| compound | symmetry | theory | volume [Å³/atom] |
|---|---|---|---|
| ordered Sn0.25Si0.25Ge0.5 | #156 | DFT (PBEsol) | 24.9 |
| SnGe2Sb2Te6 | #160 | rev-vdW-DF2 | 30.8 |